With WC, we obtain for ScGaAl2O6 in R3, rhombohedral (remark: doubtful: it includes the strain energy of another functional's geometry) a formation energy from the elements of -2.89 eV per atom.
Calculations on MgH2WO5 in P-1 with PBE yield a volume of 12.4 Å³ per atom.